formula & symmetry & system & method & remark & energy relative to the Pmm2 order with 60% unlike pairs [meV/atom] \\
\hline
InGaAlN$_3$ & P-4m2 & Pmm2 atomic arrangement with 40% mixed pairs & mBEEF & doubtful: it includes the strain energy of another functional's geometry & 4.324 \\